Calculated properties

HSE06@PBE run on cubic LiI, (110) facet, 10.6 Å film finished: CBM depth below vacuum = 1.94 eV; vs experiment: LiI (Fm-3m): electron affinity 1.4 eV